Simulation summary

- CaNiGa6 (P4/mmm), In substituting for Ga (9-fold site), 1 in 24: HSE06 hybrid DFT electronic DOS in a window of about ±0.4 eV centered on the Fermi energy 0.235 states/eV per atom
- WRh2Co (Amm2, No. 38), Al_Co defect, 1 in 8: HSE06 hybrid DFT electronic DOS in a window of about ±0.4 eV centered on the Fermi energy 0.390 states/eV per atom, spin polarization ratio near the Fermi energy 14.84 %, total magnetic moment per cell 10.55 μB, maximum site-projected spin moment 2.130 μB
- Pt5SnP (P4/mmm, No. 123): HSE12 electronic DOS in a window of about ±0.4 eV centered on the Fermi energy 0.252 states/eV per atom
- SrScAu2Zn2 (C2/m): DFT (PBEsol) electronic DOS in a window of about ±0.4 eV centered on the Fermi energy 0.700 states/eV per atom, Voigt–Reuss–Hill shear modulus 19.31 GPa, Hill-averaged Young's modulus 53.00 GPa, VRH Poisson's ratio 0.372, speed of sound (longitudinal, polycrystalline) 3.303 km/s, polycrystalline shear wave velocity 1.491 km/s
- Ni2In3 (P-3m1): AM05 electronic DOS in a window of about ±0.4 eV centered on the Fermi energy 0.353 states/eV per atom
- alpha-MoB2: DFT-LDA electronic DOS in a window of about ±0.4 eV centered on the Fermi energy 0.470 states/eV per atom
- Cu3Si (Pmmn, No. 59): vdW-DF2 electronic DOS in a window of about ±0.4 eV centered on the Fermi energy 0.262 states/eV per atom
- V2Sn2S5Se3 (Pm), Cl substituting for Se (site 2 of 3), 1 in 6: vdW-DF2 (remark: doubtful: the cells may differ in a second way, such as a distortion that only some of them made, so their differences needn't come from the stated change) electronic DOS in a window of about ±0.4 eV centered on the Fermi energy 0.484 states/eV per atom, spin polarization ratio near the Fermi energy 63.98 %
- Hf2NbMo3 (R-3m, No. 166), Ta_Hf defect, 1 in 8: TM electronic DOS in a window of about ±0.4 eV centered on the Fermi energy 0.631 states/eV per atom
- Y5Ge3C (P6_3/mcm, No. 193), Si_Ge defect, 1 in 12: HSE06 hybrid DFT electronic DOS in a window of about ±0.4 eV centered on the Fermi energy 0.415 states/eV per atom
- Pt2S3 (R-3m), neutral S vacancy (site 3 of 3), 40-atom cell: rMS-RPBEl (remark: doubtful: the average over energy may be far from the value at the Fermi level itself, and can even change the other way) electronic DOS in a window of about ±0.4 eV centered on the Fermi energy 0.194 states/eV per atom
- CaY2ZrP4 (P2/m), Nb substituting for Zr, 1 in 4: vdW-DF2 electronic DOS in a window of about ±0.4 eV centered on the Fermi energy 0.195 states/eV per atom